DFT results

crystal	symmetry	system	method	remark	result
Ta	Im-3m	Ir on Ta's site	RPBE + defect scattering theory	-	Δρ0/c in the dilute limit 2.19 μΩ cm per at.%
InGaZnO4 in the amorphous state	-	O atom (bonded to 1 In, 1 Ga and 1 Zn; 2.93 Å from the defect) at an O vacancy (charge +2; the missing O was bonded to 2 In, 1 Ga and 1 Zn; nearest metals In at 2.3 Å, Zn at 2.4 Å, In at 2.5 Å, Ga at 2.8 Å and Zn at 3.3 Å)	DFT (r2SCAN)	not checked against measurements; a learned potential made the glass; without the cell's charged background, about 0.2 eV higher per unit of positive charge; with the core hole its sign may differ	initial-state oxygen 1s core-electron binding energy minus its mean value in the film without defects -0.44 eV; initial-state ΔBE(O 1s) vs. the same atom without the defect 0.22 eV
transition state of the gas-phase reaction Hf(MeCp)2(CH3)2 + cyclo[NHSiH2NHSiH2] → Hf(cyclo[NSiH2NHSiH2])(MeCp)(CH3)2 + MeCpH	-	singlet path; second reactant: a molecular model of a silazane ring of two Si; surface modeled: silicon nitride; MeCpH: 1-methylcyclopentadiene	ωB97X-D3(BJ)	-	imaginary frequency magnitude 1268 cm^-1; Hirshfeld charge of the first reactant fragment 0.07 e
gas-phase reaction Zn(nBu)Cl → ZnHCl + C4H8	-	C4H8: 1-butene	transition-state theory on r2SCAN-D4//PBE0-D3(BJ)	not checked against measurements	log10 of the high-pressure-limit unimolecular rate constant k∞ in s⁻¹ at 200 °C -8.3; log10 of the high-pressure-limit unimolecular rate constant k∞ in s⁻¹ at 300 °C -4.6; log10 of the high-pressure-limit unimolecular rate constant k∞ in s⁻¹ at 400 °C -1.9
reaction Ir(MeCp)(chd)(g) + 24 H2O(g) → Ir(s) + 12 CO2(g) + 63/2 H2(g)	-	chd: 1,3-cyclohexadiene	ωB97M(2) with measured sublimation enthalpies	the same calculation in ωB97M-V missed its lab check	enthalpy of reaction at 298 K 9.55 eV
aluminum arsenide (AlAs)	-	Fe_i center	DFT (r2SCAN)	a lower state may be missing	unpaired electron count at charge +2 4; unpaired electron count at charge +1 3; unpaired electron count at charge 0 2; μ_Fe in the PAW sphere at defect charge state q = +2 3.15 μ_B; μ_Fe in the PAW sphere at defect charge state q = +1 2.76 μ_B; μ_Fe in the PAW sphere at defect charge state q = 0 2.12 μ_B
a-TiO2 with an OH site density of 4.1 sites/nm²	-	reaction O-H* + MoCl5 → O-MoCl4* + HCl at a full inhibitor layer of aniline (bound by aniline + OH* → C6H6N* + H2O; 2.7 per nm²), simulation cell cross-section 1.46 nm²	HSE06-D3(BJ)//r2SCAN+rVV10	not checked against measurements; one patch of a glass that a learned potential made	reaction energy to the fully separated products, referenced to the separated reactants -0.51 eV
benzotriazole adsorbed on bare W(110)	-	not dissociated, surface concentration 0.88E14 cm-2	vdW-DF2	the same calculation in r2SCAN+rVV10 missed its lab check	adsorption energy (negative if bound) -1.42 eV
short-circuited W(110)/Hf0.5Zr0.5O2(001)/W(110) capacitor with a polar Pca2_1 film	-	8 cation planes thick, ordered alloy, bcc W strained to fit the film, abrupt single-domain model, polarization counted from cubic fluorite, with 1/2 F added for each outermost cation at its top interface, polarized away from the top interface, at the interface that the polarization points toward	r2SCAN+rVV10	not checked against measurements	interface distance d from the film's terminal cations to the electrode's first atomic layer 2.54 angstrom; buckling of the first electrode layer 0.34 angstrom; net Bader charge on the half of the electrode adjacent to the interface -0.06 e/nm²; mean O Bader charge (outermost O sites of the film) -1.26 e; height of the film's outermost O atom relative to its last cation plane 0.88 angstrom
reaction Ni(CO)4(g) + Al(CH3)3(g) → NiAl(s) + 3/2 C2H6(g) + 4 CO(g)	-	-	RPBE//rev-vdW-DF2	this method missed its lab check, putting depositions too far uphill	reaction energy (electronic) 0.51 eV; ΔG at 200 °C with each gas at 1 bar -1.47 eV; ΔG at 300 °C with each gas at 1 bar -1.87 eV; ΔG at 400 °C with each gas at 1 bar -2.26 eV
reaction RuCp2(g) + CH3CH2OH(g) → Ru(s) + 2 CpH(g) + CH3CHO(g)	-	-	ωB97M-V with measured sublimation enthalpies	this method missed its lab check	enthalpy of reaction at 298 K 0.87 eV
(0001) surface of β-Si3N4 terminated by NH2 (6.0 nm⁻²) and NH (6.0 nm⁻²)	-	etch step (*N)2(*NH)SiF + H2O(g) → (*N)2SiF(OH)···*NH2 (H2O adding across the Si-N back bond (to *NH); biaxially strained by +4%), supercell cross-section 1.62 nm²	r2SCAN+rVV10	charges from the smooth valence density	net charge of the gas-derived atoms at the transition state from Bader analysis -0.17 e; Σq_Bader (gas-derived atoms, products adsorbed) -0.31 e
atomic I adsorbed on Si-terminated CoSi2(111) precovered with 6.3 I per nm²	-	1.12 nm² cell	RPBE//rev-vdW-DF2	the same calculation in rev-vdW-DF2 missed its lab check on clean surfaces	adsorption energy E_ads (negative = bound) -0.88 eV; shift in adsorption energy vs. the clean surface (positive if weaker) 1.09 eV
amorphous SiO2 surface at a coverage of 4.1 F atoms per nm²	-	N atom (bonded to 2 C, and to Si of the surface) of intact adsorbed imidazole, surface coverage 0.69 nm⁻²	HSE06 ΔSCF on r2SCAN+rVV10 geometries	not checked against measurements; one small patch, and a learned potential made the glass; the surface is metastable, as it has a lower form	core-level N 1s binding-energy shift (relative to N bonded to 2 C in gaseous imidazole) 2.39 eV
Ta(CH3C(CH2)(CH3)N)(N(CH3)2)3 adsorbed on Si-terminated TaSi2(10-12)	-	-	rev-vdW-DF2	-	net QTAIM charge on the adsorbate -1.08 e; adsorption-induced work function change at a coverage of one adsorbate per 2.04 nm² -1.29 eV; wavenumber of the stiffest harmonic adsorbate mode 3057 cm^-1
interstitial H in amorphous In-Ga-Zn oxide (In:Ga:Zn = 3:1:2)	-	Fermi level at the conduction band minimum, against ½H2	HISS	a learned potential made the glass; the activation energy is too high, to judge by measurements	standard deviation over samples of the minimum E_form plus long-range migration barrier, charge state +1 0.14 eV